Simulation summary

## HfO2 (Pca21), C on O's site next to N on O's site, charge 0, spin 1/2, on the O site with 4 Hf at a mean 2.18 Å and the O site with 4 Hf at a mean 2.18 Å, about C1 symmetry, nucleus: Hf with 6 O at 2.07 to 2.22 Å and 1 C at 2.37 Å, 2.37 Å from the atom with the most spin
HSE06 hybrid DFT results
remark: the electron may be partly the host's own
site spin magnetisation (Voronoi-cell integration): 0.060 electrons
site-projected net spin of s character (PAW sphere): 0.002 electrons
net p-electron spin within the atom's projector augmented-wave sphere: 0.003 electrons
integrated d spin density inside the atomic PAW sphere: 0.047 electrons

## 4H-carborundum (P6_3mc), Ga_Si–F_i, 4H polytype, charge -1, spin 1/2, on the hexagonal site of Si, about C1 symmetry, nucleus: F with 2 Si at 1.79 to 1.97 Å and 1 Ga at 1.95 Å, part of the defect, 2.25 Å from the atom with the most spin
HSE06 hybrid DFT results
remark: this charge is never the stable one
site spin magnetisation (Voronoi-cell integration): 0.057 electrons
site-projected net spin of s character (PAW sphere): 0.002 electrons
net p-electron spin within the atom's projector augmented-wave sphere: 0.047 electrons